CaSn2Sb (space group P4/mmm)
functional: RPA@r2SCAN
ΔE_f: -0.36 eV/atom

KRb3BeP2 (space group R3m)
functional: DFT (LDA)
ΔE_f: -0.38 eV/atom

BaSrPb4Te6 (space group C2/m)
functional: PET-OMat-S (machine-learned potential)
ΔE_f: -0.85 eV/atom

CdSiAsN (space group I212121)
functional: hybrid DFT (HSE06)
remark: doubtful: it includes the strain energy of another functional's geometry
ΔE_f: -0.21 eV/atom

TaWS2Se2 (space group P3m1)
functional: optB88-vdW
ΔE_f: -0.91 eV/atom

ScSnSbTe4 (space group R3m)
functional: optB88-vdW
remark: doubtful: it includes the strain energy of another functional's geometry
ΔE_f: -0.58 eV/atom

Pb4CaTe5 (space group I4/mmm)
functional: DFT-PBEsol
ΔE_f: -0.63 eV/atom

KLiCdS2 (space group P2/c)
functional: r2SCAN+rVV10
remark: doubtful: it includes the strain energy of another functional's geometry
ΔE_f: -1.11 eV/atom

La3NAs2 (space group Immm)
functional: DFT-PBEsol
ΔE_f: -1.32 eV/atom

Ti2Bi5S12 (space group C2/m)
functional: MACE-MPA-0 (machine-learned potential)
ΔE_f: -0.59 eV/atom

LiGeP2 (space group I-42d)
functional: DFT (r2SCAN)
ΔE_f: -0.08 eV/atom

Rb3ScAl2Sb3H3 (space group R3)
functional: PET-OMat-S (machine-learned potential)
ΔE_f: -0.37 eV/atom

TaTiSi4 (space group Cm)
functional: PET-MAD-S 1.6 (machine-learned potential)
ΔE_f: -0.08 eV/atom

Zr2PdNiCu2In2 (space group P-4m2)
functional: revTPSS
ΔE_f: -0.45 eV/atom

Hf3ZrGeSi (space group C2)
functional: hybrid DFT (HSE06)
ΔE_f: -0.79 eV/atom

Mg2In2S3Te2 (space group P-3m1)
functional: rev-vdW-DF2
ΔE_f: -0.86 eV/atom